First-principles data

thulium beryllium oxide (Tm2BeO4) (space group Pnma, orthorhombic) by r2SCAN meta-GGA → formation energy -3.7 eV per atom
nickel indium molybdenum telluride (Ni8In4MoTe8) (space group P63/mmc, hexagonal) by r2SCAN+rVV10 → largest atomic moment 0.94 μB, magnetisation 0.00 T, size of the spin polarisation at Fermi level 0.00 %, lead of parallel spins over the best other order -9 meV per magnetic atom
BeAl2SnN4 (space group Pc) by r2SCAN meta-GGA → net magnetic moment 0.0 μB per atom
Rb5CoSe4 (space group Cmc21) by r2SCAN+rVV10 → largest atomic moment 2.58 μB, magnetisation 0.00 T, lead of parallel spins over the best other order -10 meV per magnetic atom